[HSE06 with spin-orbit coupling where it matters, at 300 K] ordered Ga0.5Al0.5Ge0.5Si0.5As (P3m1, #156): density-of-states mass of the electrons in HSE06 = 1.36 mₑ
[HSE06 with spin-orbit coupling where it matters, at 300 K] ScSbSe3 (I4/m, #87), carriers: electrons: density-of-states mass of the electrons in HSE06 = 1.63 mₑ
[HSE06 with spin-orbit coupling where it matters, at 300 K] CuGa2AsS2 (I-4m2, #119): density-of-states mass of the electrons in HSE06 = 0.16 mₑ
[HSE06 hybrid DFT] LiBeSb (P6_3mc, #186): density-of-states mass of the electrons in HSE06 = 1.39 mₑ, complexity factor of the electrons in HSE06 = 8, electron mass in HSE06, in the lightest direction = 0.25 mₑ, electron mass in HSE06, in the heaviest direction = 1.44 mₑ, least vertical distance from the electrons' band to the next, near its edge, in HSE06 = 0.63 eV, assured complexity factor of the electrons in HSE06 = 8
[HSE06 with spin-orbit coupling where it matters, at 300 K] Li2CaSnS4 (I-42m, #121): density-of-states mass of the electrons in HSE06 = 0.51 mₑ
[HSE06 with spin-orbit coupling where it matters, at 300 K] SrPdO3 (Pnma, #62), carriers: electrons: density-of-states mass of the electrons in HSE06 = 3.65 mₑ
[HSE06 hybrid DFT] SrDy2O4 (Pnma, #62) (remark: without spin-orbit coupling): density-of-states mass of the electrons in HSE06 = 0.78 mₑ, complexity factor of the electrons in HSE06 = 1.1, electron mass in HSE06, in the lightest direction = 0.52 mₑ, electron mass in HSE06, in the heaviest direction = 1.21 mₑ, least vertical distance from the electrons' band to the next, near its edge, in HSE06 = 0.43 eV, assured complexity factor of the electrons in HSE06 = 1.1
[HSE06 with spin-orbit coupling where it matters, at 300 K] SrCdO2 (R-3m, #166): density-of-states mass of the electrons in HSE06 = 0.59 mₑ
[HSE06 with spin-orbit coupling where it matters, at 300 K] GeICl (Pnma, #62), carriers: electrons: density-of-states mass of the electrons in HSE06 = 1.73 mₑ
[HSE06 with spin-orbit coupling where it matters, at 300 K] chalcopyrite zinc tin nitride: density-of-states mass of the electrons in HSE06 = 0.11 mₑ
[HSE06 with spin-orbit coupling where it matters, at 300 K] NaBiSe2 (C2/c, #15), carriers: electrons: density-of-states mass of the electrons in HSE06 = 0.48 mₑ